We ran GGA-PBE on AgAlSSe (Cc) and found that its directionally averaged hole effective mass (harmonic mean) is 0.500 m_e.
We ran r²SCAN on InSc<sub>2</sub>AlN<sub>4</sub> (P-4m2, no. 115) (-0.75% biaxial strain parallel to (001)) (remark: doubtful) and found that its directionally averaged hole effective mass (harmonic mean) is 1.063 m_e.